When ZrTiTa2 (space group F-43m) is calculated with r2SCAN, the λ at the reflectance dip is 520 nm and the reflectivity at the bottom of the spectral dip is 39 %.
When SrPdSn4 (space group Cmcm) is calculated with r2SCAN, the ratio of absorption cross-section to particle volume for a small sphere suspended in water at wavelengths of 400 to 700 nm is 15 μm²/μm³ and the ratio of absorption cross-section to particle volume for a small sphere suspended in water at wavelengths of 700 to 1350 nm is 3.5 μm²/μm³.
When La5AgAl4 (space group P4/mmm) is calculated with r2SCAN, the interband part of Im ε(ω) at a photon energy of 3 eV is 10 and the interband part of Im ε(ω) at a photon energy of 5 eV is 4.2.
When UFe8Al4 (space group I4/mmm) is calculated with r2SCAN, the reflectivity for light of wavelength 450 nm is 55 %, the reflectivity for light of wavelength 550 nm is 60 %, the reflectivity for light of wavelength 633 nm is 63 % and the reflectivity for light of wavelength 650 nm is 64 %.
We ran r2SCAN on YFeRuB2 (space group I-4m2) and found that its size of the Ru NMR quadrupolar coupling C_Q is 51.2 MHz, its highest nuclear quadrupole resonance frequency of ruthenium is 15.4 MHz, its boron electric field gradient (V_zz) is 0.94 ×10²¹ V/m², its EFG asymmetry parameter η at the B site is 0.37, its size of the B NMR quadrupolar coupling C_Q is 0.924 MHz and its highest nuclear quadrupole resonance frequency of boron is 0.473 MHz.
When La4CuGa (space group P21/m) is calculated with r2SCAN, the enthalpy of formation is -0.3 eV atom⁻¹.
When ZrTi2Pt9 (space group P4/mmm) is calculated with r2SCAN, the computed bandgap is 0.0 eV.
We ran r2SCAN on Ta2Mn3Si (space group P63/mmc) and found that its ρλ product along the least favorable axis is 21.1 ×10⁻¹⁶ Ω m².